First-principles data

Calculations on trigonal Se (P3121) (uniaxial strain ε = +1% along [0001]) with PBE+D3(BJ) yield a strain-induced change in total energy of 0.563 meV/atom and a uniaxial normal stress (compression negative) of 0.670 GPa. Calculations on trigonal SrCd2As2 (P-3m1) (uniaxial strain ε = +1% along [1-100]) with optB88-vdW (remark: doubtful: the differences between the cells may be largely numerical noise or rounding) yield a lowest zone-center optical phonon frequency (negative if imaginary) of 58.23 1/cm.